DFT results

We ran hybrid DFT (HSE06) on In2Al2N3As [Cmm2] (at 1.5 GPa) and found that its theoretical Eg is 0.0 eV.

When MgNiO₂ [Pmmm] is calculated with hybrid DFT (HSE06), the theoretical Eg is 4.7 eV.

We ran hybrid DFT (HSE06) on Mg2Cd2Hg2Te3S3 [C2] and found that its theoretical Eg is 1.6 eV.

When CdHgZn₃Te₅ [Imm2] is calculated with DD-RSH-CAM, the theoretical Eg is 1.7 eV.